Computed values

According to r2SCAN+rVV10, AgAmBr<sub>6</sub>Fr<sub>2</sub> in Fm-3m has a nearest-neighbour Ag–Br distance of 2.81 Å, a nearest-neighbour Am–Br distance of 2.84 Å and a nearest-neighbour Fr–Br distance of 3.99 Å.
At the r2SCAN meta-GGA level, Ba<sub>3</sub>Ca<sub>2</sub>In<sub>4</sub>Sr<sub>2</sub> in P-3m1 shows a nearest-neighbour Ca–In distance of 3.33 Å, a nearest-neighbour Sr–In distance of 3.44 Å, a nearest-neighbour Ba–In distance of 3.60 Å and a nearest-neighbour Ba–Ca distance of 3.87 Å.
At the r2SCAN+rVV10 level, Rb2Pu2HfS6 in C2/m shows a nearest-neighbour Hf–S distance of 2.57 Å, a nearest-neighbour Pu–S distance of 2.78 Å and a nearest-neighbour Rb–S distance of 3.29 Å.
At the r2SCAN meta-GGA level, PdRh<sub>3</sub>Te<sub>6</sub> in R3 shows a nearest-neighbour Rh–Te distance of 2.64 Å and a nearest-neighbour Pd–Te distance of 2.69 Å.
According to r2SCAN meta-GGA, BaO<sub>6</sub>PdPt in P312 has a nearest-neighbour Pt–O distance of 1.96 Å, a nearest-neighbour Pd–O distance of 1.98 Å and a nearest-neighbour Ba–O distance of 2.67 Å.
At the r2SCAN meta-GGA level, BRuTa in Pmma shows a shortest B–B bond length of 1.93 Å, a nearest-neighbour Ru–B distance of 2.23 Å and a nearest-neighbour Ta–B distance of 2.37 Å.
According to r2SCAN+rVV10, AgBr<sub>6</sub>CsHf in P-31c has a nearest-neighbour Hf–Br distance of 2.62 Å, a nearest-neighbour Ag–Br distance of 2.85 Å and a nearest-neighbour Cs–Br distance of 3.56 Å.
At the r2SCAN meta-GGA level, Ca5Rh2 in C2/c shows a nearest-neighbour Ca–Rh distance of 2.84 Å.
According to r2SCAN+rVV10, C<sub>10</sub>H<sub>14</sub>N<sub>2</sub>O<sub>4</sub>Se in P2<sub>1</sub> has a nearest-neighbour C–Se distance of 1.98 Å.
According to r2SCAN+rVV10, AgCl<sub>6</sub>ThTl in P-31c has a nearest-neighbour Th–Cl distance of 2.70 Å, a nearest-neighbour Ag–Cl distance of 2.74 Å and a nearest-neighbour Tl–Cl distance of 3.14 Å.
According to r2SCAN meta-GGA, Sc3ZrSn2 in P-4m2 has a nearest-neighbour Sc–Sn distance of 3.00 Å and a nearest-neighbour Sc–Zr distance of 3.01 Å.
According to r2SCAN+U, MgGe4V2O12 in P1 has a nearest-neighbour Ge–O distance of 1.72 Å, a nearest-neighbour V–O distance of 1.89 Å and a nearest-neighbour Mg–O distance of 2.10 Å.